First-principles data

Crystal; Symmetry; System; Theory; Remark; Isotropic ²⁹Si hyperfine coupling a [MHz]; Axial ²⁹Si hyperfine coupling b (A∥ = a + 2b) [MHz]
3C-SiC; F-43m; Au on Si's site, 3C polytype, charge -1, spin 1, about C3v symmetry, nucleus: Si with 4 C at 1.83 to 1.89 Å, 3.16 Å from the atom with the most spin, mean of 3 alike; DFT-HSE06; "the ground state is unsure; the isotropic part lacks core polarization"; 8.58; 0.19